r2SCAN+rVV10 run on monoclinic WTiSe4 (No. 10) finished: volume per atom = 21.1 Å³ per atom
MACE-MPA-0 (machine-learned potential) run on tetragonal ZrSnPb2O6 (No. 123) finished: volume per atom = 14.4 Å³ per atom
r2SCAN+D3(BJ) run on tetragonal O (No. 92), at 4 gigapascals finished: magnetic moment per atom = 1.00 μB/atom
AM05 run on SnO2 (Pbca) (remark: doubtful: it includes the strain energy of another functional's geometry) finished: E_form = -1.58 eV atom⁻¹; vs experimental value: SnO2 (rutile, P42/mnm): formation enthalpy = -138.8 kcal/mol
rSCAN run on orthorhombic BiSc3Te2 (No. 71) finished: mean density of states in a window of roughly ±0.2 eV centred on EF = 0.646 states/eV per atom
HSE06+BSE run on tetragonal Ta2SrO6 (No. 123), -1% isotropic strain within the (001) plane finished: R at 589 nm = 15.50 %, refractive index at 589 nm = 2.299
vdW-DF-cx run on orthorhombic Sn3S (No. 25), +1% isotropic strain within the (001) plane finished: volume per atom = 27.2 Å³ per atom
r2SCAN+rVV10 run on WSnS2Se2 (P3m1) finished: volume per atom = 22.1 Å³ per atom
B3PW91 run on rhombohedral ordered Mg0.5Cd0.5Se (No. 160) finished: calculated minimum direct band gap = 2.531 eV
r2SCAN meta-GGA run on rhombohedral Zn2Au2Pd (No. 166) finished: lattice parameter a = 4.321 Å, c-axis lattice parameter = 14.39 Å, ρ = 13.52 g/cm^3, average nearest-neighbor distance = 2.630 Å
HSE06+D3 run on C14H8Fe2N6O4S4 (P-1), at 8 GPa finished: calculated band-gap energy = 2.62 eV
TM run on hexagonal Al6AgCuLa6Si4 (No. 189) finished: mean density of states in a window of roughly ±0.4 eV centred on EF = 0.465 states/eV per atom
DFT (PBEsol) run on orthorhombic AlYC (No. 63) finished: mean density of states in a window of roughly ±0.2 eV centred on EF = 0.140 states/eV per atom
HLE17 run on orthorhombic Cd3PbSeTe3 (No. 25), biaxially strained by +1% in the (001) plane, cell otherwise fixed finished: electron band mass = 0.48 m_e
HSE06 hybrid DFT run on Li2Ti7Nb6O30 (P3), -4.5% uniaxial strain along [1-100] finished: lattice parameter a = 4.972 Å, c-axis lattice parameter = 23.47 Å, ρ = 4.448 g/cm^3, average nearest-neighbor distance = 1.847 Å, smallest first-neighbour distance of lithium = 1.876 Å, distance from lithium to the furthest atom in its first coordination sphere = 2.026 Å
HSE06+D3(BJ) run on AsS (Cmc21) (remark: doubtful: it includes the strain energy of another functional's geometry) finished: ΔE (vs. C2/c phase) = 286.1 meV/atom
rVV10 run on monoclinic C18H10Cl2Sb2O4 (No. 14) finished: lowest q = 0 optical phonon frequency ν_opt (minus sign if imaginary) = 19.73 cm-1
DFT (PBEsol) run on tetragonal Ca2Sr2Sb2Te (No. 139) finished: calculated minimum direct band gap = 0.493 eV
r2SCAN meta-GGA run on KO (Cmce), -1.5% uniaxial strain along [100] finished: calculated minimum direct band gap = 3.036 eV
DFT (PBEsol) run on MgCd4S3Se2 (R3m) finished: B0 = 56 GPa
DFT (PBEsol) run on trigonal Al2TiSc3O9 (No. 164) (remark: doubtful: the cells may be in different spin or electronic states, so their differences needn't come from the stated change) finished: mean density of states in a window of roughly ±0.4 eV centred on EF = 0.407 states/eV per atom
r2SCAN meta-GGA run on tetragonal CrTa2 (No. 139), -0.5% [110] uniaxial strain finished: lattice parameter a = 3.121 Å, c-axis lattice parameter = 9.735 Å, ρ = 14.49 g/cm^3, average nearest-neighbor distance = 2.662 Å, smallest first-neighbour distance of tantalum = 2.662 Å, distance from tantalum to the furthest atom in its first coordination sphere = 3.365 Å
DFT (PBEsol) run on trigonal Hf2NaN3 (No. 164) finished: lattice parameter a = 3.232 Å, c-axis lattice parameter = 8.301 Å, ρ = 9.329 g/cm^3, average nearest-neighbor distance = 2.221 Å
DD-RSH-CAM run on Sr3In3Ge2TaO14 (P321) finished: calculated minimum direct band gap = 6.370 eV
r2SCAN meta-GGA run on NbV2P (Cmcm), -3% biaxial strain in the (001) plane finished: mean density of states in a window of roughly ±0.2 eV centred on EF = 0.502 states/eV per atom, direction-averaged in-plane stress σip (positive for tension) = -13.02 GPa
r2SCAN meta-GGA run on monoclinic Ag2ScSbS4 (No. 10) finished: lowest photon energy hν with α ≥ 10 μm⁻¹ = 1.623 eV, R at 589 nm = 43.16 %, refractive index at 589 nm = 3.931, extinction coefficient at 589 nm = 1.830, refractive index at 193 nm = 1.492, extinction coefficient at 193 nm = 1.685
OFR2 run on trigonal NbSn2TiSe8 (No. 156), -2% isotropic strain within the (0001) plane finished: mean density of states in a window of roughly ±0.4 eV centred on EF = 0.290 states/eV per atom
HSE06 hybrid DFT run on monoclinic SnInAg (No. 12), -2% [001] uniaxial strain (remark: doubtful: it relaxed to a cell whose proportions differ from the given one's by over 8%) finished: calculated band-gap energy = 0.00 eV
r2SCAN+rVV10 run on cubic Cu3Ti (No. 221) finished: magnetic moment per atom = 0.43 μB/atom
SevenNet-l3i5 (machine-learned potential) run on orthorhombic Al4Pt9Ni3 (No. 38) finished: E_form = -0.69 eV atom⁻¹
MACE-MPA-0 (machine-learned potential) run on rhombohedral Sn2RbAgO3 (No. 166) finished: C11 = 71.68 GPa, C12 = 11.00 GPa, C13 = 2.52 GPa, C33 = 59.10 GPa, C44 = -5.26 GPa
r2SCAN+D3(BJ) run on monoclinic C8H8Br4 (No. 14) finished: smallest first-neighbour distance of carbon = 1.087 Å, distance from carbon to the furthest atom in its first coordination sphere = 1.499 Å